Compound; Symmetry; Case; Theory; Remark; Work function [eV]
chromium zinc carbide (Cr2ZnC); R-3m; (11-20)-oriented surface, thickness t = 4.2 Å; DFT (r2SCAN); -; 3.97
potassium sodium antimonide (KNa2Sb); -; (110) surface slab, ≈8 Å thick, Na → In substitution at the outermost Na sites; N12; -; 2.81
barium copper gallium sulfide (BaCu2GaS4); I-42m; (100)-oriented surface, thickness t = 15.8 Å; HSE12; doubtful: the cell's symmetry or starting geometry may have kept it from a lower structure; 5.85
(10-10)-oriented intermetallic La3IrNi2Sn3 surface; P-62m; thickness t = 19.2 Å; DFT (PBEsol); -; 2.77
thorium gold silicide (ThAu2Si2); I4/mmm; (100)-oriented surface, thickness t = 8.6 Å; MS0; -; 4.40
(111)-oriented intermetallic Co3Ni surface; Pm-3m; thickness t = 6.0 Å; mBEEF; -; 4.88
MgHfNiCu; F-43m; (110) surface, 6.6 Å film; DFT (r2SCAN); -; 3.98
tantalum niobium silicide (TaNb4Si3); I4/mcm; (100)-oriented surface, thickness t = 10.0 Å; hybrid DFT (HSE06); -; 4.31